ScPt2In, (110)-oriented film, thickness ≈ 7 Å, Cd substituted for the outermost In by optB86b-vdW (remark: doubtful) => work function Φ 4.64 eV
V2CrS6 (C2/m), ultrathin sheet, layer number N = 1 by rVV10 => near-Fermi-level density of states (DOS, window half-width ≈ 0.2 eV) 0.495 states/eV per atom, spin polarization near the Fermi level -44.38 %, maximum site-projected spin moment 2.051 μ_B
Zr2PdNiCu2In2 (P-4m2), Co replacing Ni, substitution level 1/4 by MACE-MPA-0 (machine-learned potential) => substitutional energy 0.45 eV
Mn3Fe2Co, (010) film, about 8 Å thick (on the ordered crystal's own axes), with Ni for the outermost Mn by r²SCAN => total magnetic moment per atom 2.56 Bohr magnetons per atom
Sn5BiSe6 (C2/m) by PET-OMat-S (machine-learned potential) => arithmetic mean of the Voigt and Reuss shear moduli 14.69 GPa, aggregate Young's modulus Y (VRH) 39.85 GPa, Poisson's ratio from the Hill-averaged bulk and shear moduli 0.356, longitudinal sound speed in the polycrystalline material 3.238 km s⁻¹, vt (polycrystal) 1.530 km s⁻¹, elastic-constant Debye temperature TD 168.5 K
La2ScPt3Si4 (P-4m2), neutral La-site vacancy, simulation box of 30 atoms by GGA-PBEsol => near-Fermi-level density of states (DOS, window half-width ≈ 0.4 eV) 0.500 states/eV per atom
Fe5AgPt3Ni (Pmm2) by PET-OMat-S (machine-learned potential) => mean atomic volume 13.1 Å3/atom
HfSnPtS6 (P312), ultrathin sheet, layer number N = 1 by LDA => electron affinity (EA) 5.23 eV